Computed values

SiO<sub>2</sub> of zeolite framework type ATO at a temperature of 250 K and a pressure of 6 bar (10% Kr/Ar feed) was studied in VASP (PBE-D3), where its selectivity factor equals 16.9.